Calculated properties

| compound | space group | case | method | remark | result |
|---|---|---|---|---|---|
| In4Ga2P3As3 | Cm | -1.5% biaxial strain in the (001) plane | LDA | doubtful: the gap is so narrow that the bands may be inverted | mean electron mass 0.03 electron masses |
| InAsS4 | - | 2D form, ε_biax = +1% in plane | PBE | - | energy relative to the unstrained cell 1.570 meV/atom; mean in-plane stress, positive in tension 0.809 N/m |
| Hf3CN2 | Cmmm | - | r2SCAN | - | density 13.40 g/cm³; mean distance to the nearest neighbour 2.272 Å; lattice constant a 4.567 Å; lattice constant b 13.69 Å; lattice constant c 4.561 Å |
| Sb2Te3 | R-3m | +3% (0001) biaxial strain | r2SCAN+rVV10 | - | energy relative to the unstrained cell 12.69 meV/atom; mean in-plane stress, positive in tension 1.993 GPa |